PBEsol gives orthorhombic Mg<sub>2</sub>PtAg (Cmmm) (remark: doubtful: it relaxed to a cell whose proportions differ from the given one's by over 8%) a formation energy per atom of -0.5 eV per atom.
RPA@r²SCAN gives cubic HfFeIrAl (F-43m) a formation energy per atom of -0.8 eV per atom.
r2SCAN predicts that rhombohedral BaPdAgGa (R3m) has a formation energy per atom of -0.5 eV per atom.
r2SCAN gives monoclinic Zn<sub>2</sub>Sn<sub>2</sub>AsBi<sub>3</sub> (C2) a formation energy per atom of 0.0 eV per atom.
HSE06 gives trigonal K<sub>2</sub>La<sub>2</sub>SSe<sub>3</sub> (P3m1) a formation energy per atom of -2.0 eV per atom.
PBEsol predicts that orthorhombic ScNi<sub>5</sub> (Cmmm) has a formation energy per atom of -0.2 eV per atom.
r²SCAN+rVV10 gives orthorhombic CaB<sub>2</sub>Se<sub>4</sub> (Cccm) a formation energy per atom of -0.8 eV per atom.
r²SCAN+rVV10 gives rhombohedral ordered Mg<sub>0.5</sub>Zn<sub>0.5</sub>Te (R3m) (remark: doubtful: it includes the strain energy of another functional's geometry) a formation energy per atom of -0.8 eV per atom.